Simulation summary

Ti4IrCu3 in P4/mmm by revPBE → electronic density of states near the Fermi level (within about 0.2 eV) 1.230 states/eV per atom
Nb2VN3 in #187, cell parameters taken from VW2N3 by GGA-PBE → electronic density of states near the Fermi level (within about 0.2 eV) 0.133 states/eV per atom
PbAu3 in #59 by GGA-PBEsol → electronic density of states near the Fermi level (within about 0.2 eV) 0.292 states/eV per atom
LaMnCo in Imma by LAK → electronic density of states near the Fermi level (within about 0.2 eV) 0.641 states/eV per atom, spin polarisation in the vicinity of the Fermi level -15.44 %, maximum local spin moment 3.407 μB
SrIn2Ag in P4/mmm by r2SCAN meta-GGA → electronic density of states near the Fermi level (within about 0.2 eV) 0.333 states/eV per atom, average Fermi velocity 7.571 10⁵ m/s
PbGaFe2Pr in #107 by DFT-LDA (remark: not the ground state; 4f moments left out) → electronic density of states near the Fermi level (within about 0.2 eV) 0.975 states/eV per atom, spin polarisation in the vicinity of the Fermi level -48.51 %, maximum local spin moment 1.699 μB
Li3Sb in #123 by GGA-PBEsol → electronic density of states near the Fermi level (within about 0.2 eV) 0.457 states/eV per atom, average Fermi velocity 5.550 10⁵ m/s
TiZrMoS6, atomically thin sheet by r2SCAN meta-GGA → electronic density of states near the Fermi level (within about 0.2 eV) 0.307 states/eV per atom, spin polarisation in the vicinity of the Fermi level 97.57 %, maximum local spin moment 1.561 μB
Co2RuTa in #123 by GGA-PBEsol → electronic density of states near the Fermi level (within about 0.2 eV) 1.052 states/eV per atom, average Fermi velocity 3.162 10⁵ m/s
PbSn2Si5 in #8 by GGA-PBE → electronic density of states near the Fermi level (within about 0.2 eV) 0.069 states/eV per atom, GH 34.58 GPa, Young's modulus E in the Hill approximation 86.28 GPa
Au in #139 by r2SCAN meta-GGA → electronic density of states near the Fermi level (within about 0.2 eV) 0.272 states/eV per atom, average Fermi velocity 14.48 10⁵ m/s
NbHfSr2O6 in #123 by GGA-PBEsol → electronic density of states near the Fermi level (within about 0.2 eV) 0.226 states/eV per atom